With PBEsol, we obtain for orthorhombic FePtNi₃ [Imm2, No. 44] a formation energy of -0.1 eV/atom.
With HSE06, we obtain for tetragonal LaAgF₄ [P4/mmm, No. 123] a formation energy of -3.3 eV/atom.
Calculations on HgAlN3O6 [R3] with MACE-MPA-0 (machine-learned potential) yield a formation energy of -0.6 eV/atom.
With r2SCAN, we obtain for orthorhombic Ta₄IrZn₃ [Pmmm, No. 47] a formation energy of -0.2 eV/atom.
Calculations on tetragonal Cs₂MnF₂Br₄ [I4/mmm, No. 139] with GAM (remark: doubtful: it includes the strain energy of another functional's geometry) yield a formation energy of -1.6 eV/atom.
With PET-OMat-S (machine-learned potential), we obtain for rhombohedral LaCuSTe [R3̄m, No. 166] a formation energy of -1.2 eV/atom.
Calculations on monoclinic Fe₅Co₂Ni₅ [C2/m, No. 12] with HSE06 (remark: doubtful: it includes the strain energy of another functional's geometry) yield a formation energy of -0.1 eV/atom.
Calculations on monoclinic YCuSTe [P2₁/c, No. 14] with WC (remark: doubtful: it includes the strain energy of another functional's geometry) yield a formation energy of -1.3 eV/atom.
Calculations on cubic Ti₆IrPd [Pm3̄, No. 200] with LDA (remark: doubtful: it includes the strain energy of another functional's geometry) yield a formation energy of -0.5 eV/atom.
Calculations on monoclinic Cd₂SnZn₂Te₅ [Cc, No. 9] with r2SCAN yield a formation energy of -0.4 eV/atom.
With PET-OMat-S (machine-learned potential), we obtain for hexagonal Co₄PtCu [P6̄, No. 174] a formation energy of 0.0 eV/atom.
With LDA, we obtain for tetragonal LaIrFeB₂ [I4̄m2, No. 119] a formation energy of -0.5 eV/atom.
With MACE-MPA-0 (machine-learned potential), we obtain for TiVMn2S8 [P1] (remark: doubtful: it includes the strain energy of another functional's geometry) a formation energy of -0.8 eV/atom.
With PBEsol, we obtain for Pt5Ni3 [I-4m2] a formation energy of -0.1 eV/atom.
Calculations on cubic Nb₄V₄Ru₄Al₃Ga [P4̄3m, No. 215] with PBEsol yield a formation energy of -0.3 eV/atom.
Calculations on orthorhombic Ta₃W₂Mo₃ [Imm2, No. 44] with PET-OMat-S (machine-learned potential) yield a formation energy of -0.1 eV/atom.
Calculations on tetragonal KBiSe₂ [P4/mbm, No. 127] with PBEsol yield a formation energy of -0.5 eV/atom.
Calculations on monoclinic KLiZnO₂ [C2/m, No. 12] with MACE-MPA-0 (machine-learned potential) yield a formation energy of -1.6 eV/atom.
Calculations on ZnS2C2O6F6 [R-3] with rev-vdW-DF2 yield a formation energy of -1.5 eV/atom.
Calculations on rhombohedral Cd₆MnTe₇ [R3m, No. 160] with r2SCAN yield a formation energy of -0.6 eV/atom.
Calculations on Cs2AlGaC4O12 [P-1] with rMS-RPBEl yield a formation energy of -1.6 eV/atom.
With PBEsol, we obtain for Mg4STe3 [R3m] a formation energy of -0.9 eV/atom.
With HSE06, we obtain for triclinic Au₂MgSiSeTe₃ [P1, No. 1] (remark: doubtful: it includes the strain energy of another functional's geometry) a formation energy of -0.3 eV/atom.
With HSE06, we obtain for tetragonal YGaCu₂O₂Se₂ [P4mm, No. 99] (remark: doubtful: it includes the strain energy of another functional's geometry) a formation energy of -1.4 eV/atom.
With HSE06, we obtain for orthorhombic Sr₃VN₃ [Cmcm, No. 63] a formation energy of -1.0 eV/atom.
Calculations on rhombohedral Sc₄RuCo₂Zn [R3̄m, No. 166] with r2SCAN yield a formation energy of -0.4 eV/atom.
With PET-OMAD-S (machine-learned potential), we obtain for MgCd7Te8 [I-42m] a formation energy of -0.4 eV/atom.
With MACE-MPA-0 (machine-learned potential), we obtain for tetragonal MoAu₈ [I4/mmm, No. 139] (remark: doubtful: it relaxed to a cell whose proportions differ from the given one's by over 8%) a formation energy of 0.2 eV/atom.
Calculations on MgCu2SnTe4 [I-42m] with PET-OMat-S+D3(BJ) (machine-learned potential) yield a formation energy of -0.2 eV/atom.
With MS-PBEl, we obtain for orthorhombic Li₃BrI₂ [Imm2, No. 44] a formation energy of -1.4 eV/atom.
With AM05, we obtain for orthorhombic ZrNiSi₃ [Cmmm, No. 65] (remark: doubtful: it includes the strain energy of another functional's geometry) a formation energy of -0.7 eV/atom.
With TM, we obtain for hexagonal Ti₆GaSi [P6̄m2, No. 187] a formation energy of -0.5 eV/atom.